alpha-Al2O3 (R-3c), C-for-O substitution adjacent to an Y-for-Al substitution, charge +3, spin 1/2, about C1 symmetry, nucleus: O with 4 Al at 1.84 to 2.00 Å, 2.57 Å from the atom with the most spin; HSE06; ¹⁷O HFC principal value Aii (lowest in magnitude): -3.82 MHz; ¹⁷O principal hyperfine coupling constant (middle by magnitude): -3.96 MHz; largest-magnitude principal value of the ¹⁷O hyperfine tensor: -20.4 MHz; core-polarisation term of the isotropic ¹⁷O HFCC: 4.13 MHz
ordered Hf0.5Zr0.5O2 (Pc), Y-for-Hf substitution, polar orthorhombic phase, Hf and Zr in alternate (001) planes, charge +1, spin 1, about C1 symmetry, nucleus: O with 2 Hf at 2.06 to 2.12 Å and 1 Zr at 2.19 Å, 2.72 Å from the atom with the most spin; HSE06 (remark: a lower, rearranged state exists; the defect's images may have set the spin's place); ¹⁷O HFC principal value Aii (lowest in magnitude): 0.42 MHz; ¹⁷O principal hyperfine coupling constant (middle by magnitude): 0.57 MHz; largest-magnitude principal value of the ¹⁷O hyperfine tensor: -9.30 MHz; core-polarisation term of the isotropic ¹⁷O HFCC: 2.71 MHz
ferroelectric orthorhombic HfO2, Sc-for-Hf substitution, charge 0, spin 1/2, about C1 symmetry, nucleus: O with 3 Hf at 2.03 to 2.21 Å, 2.59 Å from the atom with the most spin; HSE06 (remark: a lower, rearranged state exists; the electron may be partly the host's own); ¹⁷O HFC principal value Aii (lowest in magnitude): 0.42 MHz; ¹⁷O principal hyperfine coupling constant (middle by magnitude): 0.65 MHz; largest-magnitude principal value of the ¹⁷O hyperfine tensor: -40.1 MHz; core-polarisation term of the isotropic ¹⁷O HFCC: 11.4 MHz
monoclinic O2Zr (P21/c), Zn-for-Zr substitution, charge -1, spin 1/2, about C1 symmetry, nucleus: O with 1 Zn at 2.00 Å and 2 Zr at 2.02 to 2.08 Å, 2.72 Å from the atom with the most spin; HSE06 (remark: this charge is never the stable one); ¹⁷O HFC principal value Aii (lowest in magnitude): -3.59 MHz; ¹⁷O principal hyperfine coupling constant (middle by magnitude): -3.65 MHz; largest-magnitude principal value of the ¹⁷O hyperfine tensor: -21.5 MHz; core-polarisation term of the isotropic ¹⁷O HFCC: 4.91 MHz